First-principles data

HSE06 ΔSCF on r²SCAN+rVV10 geometries predicts that a Si atom (bonded to N and 3 C; one of 2 alike) of intact adsorbed SiMe3(NHSiMe3) on clean Ge(100)-p(2×2) with buckled dimers (areal coverage of 0.78 per square nanometer) (remark: not checked against measurements) has a core-level Si 2p3/2 binding-energy shift relative to Si bonded to N and 3 C in gaseous SiMe3(NHSiMe3) of 0.20 eV.
HSE06 ΔSCF on r²SCAN+rVV10 geometries gives a Si atom (in C3H9Si; bonded to 3 C, and to O of the surface) of reacted SiHMe3 (split into C3H9Si (on O) and H (on Ga)) on bare (010)-oriented β-Ga2O3 surface (areal coverage of 0.73 per square nanometer) (remark: not checked against measurements; the surface is metastable, as it has a lower form; other products may be lower) a core-level Si 2p3/2 binding-energy shift (relative to Si bonded to H and 3 C in gaseous SiHMe3) of 0.60 eV.